Simulation summary

formula & case & method & remark & result \\
\hline
C2H4 adsorbate on dimerized Si0.5Ge0.5(100), 2×1 reconstruction, every dimer atom carrying exactly one Cl & non-dissociative adsorption, θ = 0.82 nm⁻² & r²SCAN+rVV10 & one random arrangement of the alloy; at best metastable, as a reacted form is lower in r2SCAN+rVV10 & net QTAIM charge of the adsorbate 0.00 e; shift in the local vacuum level above the surface upon adsorption -0.04 eV \\
GaN (P63mc) at a doping level of 1.2×10²¹ cm⁻³ (2.78% substitution of Ga by Zn) & neutral dopants arranged periodically, fixed undoped r2SCAN cell, without spin-orbit interaction & r2SCAN & the same calculation in HSE06 missed its lab check & increase in the optical absorption threshold energy 0.162 eV \\
Ca-substituted perovskite SrHfO3 (2 Ca on Sr sites per 8 formula units) & single SQS cell clamped at its stress-free shape and volume, P21/m space group, pseudocubic setting with a ≤ b ≤ c, one domain, T = 0 K & PBEsol & the same calculation in r2SCAN+rVV10 missed its lab check & average total (electronic + ionic) dielectric constant 30.4; static κ along the a axis 33.7; b-axis static dielectric constant 30.8; c-axis static κ 26.7 \\
a-Al2O3 with an OH site density of 7.2 sites/nm² & reaction O-H* + WCl5 → O-WCl4* + HCl at a full inhibitor layer of aniline (bound by aniline + OH* → C6H6N* + H2O; 4.5 per nm²), less one molecule per cell,, surface cell area 1.11 nm², p = 10 Pa & transition-state theory on HSE06-D3(BJ)//r²SCAN+rVV10 & not checked against measurements; a surface atom is drawn up, over an unknown barrier; an unconfirmed saddle; one patch of a glass that a learned potential made; the slab has a lower form; with estimated vibrations & log10 k_fwd (k_fwd in s⁻¹, adsorbed reactant) at 400 °C -2.0 \\